First-principles data

Crystal	Space group	System	Method	Result
Hf₆Zr₄SnO₂₁	P-1, #2	-	HSE	calculated bandgap energy 2.96 eV
CuGaSi₂P₄	I-42m, #121	(103) surface plane	r2SCAN+rVV10	E_surf 1.21 J/m²
Sr₅Ir₂O₉	P321, #150	-	r²SCAN	calculated bandgap energy 0.39 eV
In₇GaGe₇O₂₄(CO₄)	P1, #1	(110) surface plane	r²SCAN	E_surf 0.99 J/m²
MnCo	Pm-3m, #221	-	r²SCAN	rms Fermi velocity 4.16 10⁵ m/s; plasma frequency along the a axis 5.40 eV; plasma frequency for light polarized along b 5.40 eV; Drude plasma frequency for E ∥ c 5.40 eV
Fe₂₁Ge₄BAs₃	P-3m1, #164	-	r²SCAN	net magnetization 1.93 μB per atom
RhPt₂Si₆	Immm, #71	-	r²SCAN	net magnetization 0.00 μB per atom
W₆TeI₁₀	R32, #155	-	r2SCAN+rVV10	crystallographic density Dx 7.01 g cm⁻³; decomposition energy (negative if stable) 17 meV atom⁻¹; E_coh 4.12 eV atom⁻¹